Simulation summary

compound & space group & case & method & remark & result \\
\hline
VTeSe₄ & C2/m & 2D sheet, 1L & HSE06+D3(BJ) & doubtful & calculated energy band gap 0.34 eV \\
MoSn₂ & I4/mcm & Hᵢ⁰ defect, Mo-rich case, periodic cell with 24 atoms & GGA-PBEsol & - & formation enthalpy 0.57 eV \\
Y₃ScO₆ & R-3 & Mn_Sc defect (site 2 of 2), site fraction 1/4 & GGA-PBEsol & doubtful: two programs disagree under PBEsol & net spin magnetization integrated over the cell 1.998 μB; maximum local spin moment 1.916 μB \\
VNiP & P-62m & Vac_V⁰ defect, 27-atom cell, μ_i = μ_i(pure element) & DFT-LDA & doubtful: it includes the strain energy of another functional's geometry & formation enthalpy 1.46 eV \\
LaY₃O₆ & R3 & Hf_La defect, site fraction 1/4 & HSE & doubtful: it includes the strain energy of another functional's geometry & substitutional energy 2.15 eV \\
ordered Sn₀.₄Si₀.₆ & I-4m2 & Sn_Si⁰ defect (site 2 of 3), Si-rich case, periodic cell with 30 atoms & SOGGA11 & doubtful: it includes the strain energy of another functional's geometry & formation enthalpy -0.42 eV \\
(110) PdIrTe₃ surface & Cmc2₁ & film 8.0 angstroms in thickness & PET-OMat-S (machine-learned potential) & - & surface energy σ 0.60 J m-2 \\
Be₂Sn₂P₃As & C2 & Si_Sn defect, site fraction 1/12 & HSE & - & lattice parameter along the a axis 12.14 Å; cell length b 5.417 Å; lattice constant c 5.416 Å; mean dopant-site bond length (CN = 4) 2.317 Å; relative change in mean atomic volume -1.523 % \\